Calculations on gaseous SeO2F2 (name: difluorodioxoselenium) with B2GP-PLYP-D3(BJ)//ωB97X-D3(BJ) (remark: not checked against measurements) yield a vertical ionization energy of 13.36 eV, an adiabatic IP of 12.73 eV, a vertical electron affinity of 0.83 eV and an anion VDE of 4.77 eV. Calculations on gaseous SnCl3(NH2) (name: amidotrichlorotin) with CCSD(T)//ωB97X-D3(BJ) (remark: not checked against measurements) yield a vertical ionization energy of 10.77 eV, an adiabatic IP of 9.76 eV, a vertical electron affinity of 0.63 eV, an electron affinity E(optimized neutral) − E(optimized anion) of 1.94 eV and an anion VDE of 3.49 eV. Calculations on gaseous BMe3 (name: trimethylborane) with ωB97M-V//ωB97X-D3(BJ) yield a vertical ionization energy of 10.82 eV and an adiabatic IP of 9.79 eV. Calculations on gaseous Ru(Me-amd)2(CO)2 (name: dicarbonylbis(N,N'-dimethylacetamidinato)ruthenium) with r²SCAN-D4//ωB97X-D3(BJ) (remark: not checked against measurements) yield a vertical ionization energy of 6.69 eV, an adiabatic IP of 6.55 eV, an electron affinity E(optimized neutral) − E(optimized anion) of 0.35 eV and an anion VDE of 1.95 eV. With ωB97M-V//ωB97X-D3(BJ), we obtain for gaseous LaCl3(C2H4) (name: trichloro(ethylene)lanthanum) (remark: not checked against measurements) a vertical ionization energy of 10.98 eV, an adiabatic IP of 9.58 eV, a vertical electron affinity of 0.82 eV, an electron affinity E(optimized neutral) − E(optimized anion) of 1.76 eV and an anion VDE of 2.67 eV. With ωB97M-V//ωB97X-D3(BJ), we obtain for gaseous LaCl2(NHMe) (name: dichloro(methylamido)lanthanum) (remark: not checked against measurements) a vertical ionization energy of 8.90 eV, an adiabatic IP of 8.00 eV, a vertical electron affinity of 0.71 eV, an electron affinity E(optimized neutral) − E(optimized anion) of 0.81 eV and an anion VDE of 0.96 eV. Calculations on gaseous PtCp(OH) (name: (cyclopentadienyl)(hydroxo)platinum) with B2GP-PLYP-D3(BJ)//ωB97X-D3(BJ) (remark: not checked against measurements) yield a vertical ionization energy of 8.15 eV, an adiabatic IP of 7.38 eV, a vertical electron affinity of 0.85 eV, an adiabatic electron affinity (AEA) for forming the rearranged anion of 1.47 eV and a vertical detachment energy of the isomerized anion of 2.28 eV. Calculations on gaseous HfH2Cl2 (name: dichlorodihydridohafnium) with B2GP-PLYP-D3(BJ)//ωB97X-D3(BJ) (remark: not checked against measurements) yield a vertical ionization energy of 11.14 eV, an adiabatic ionization potential with rearrangement of the cation of 9.04 eV, a vertical electron affinity of 0.57 eV, an electron affinity E(optimized neutral) − E(optimized anion) of 0.80 eV and an anion VDE of 1.38 eV.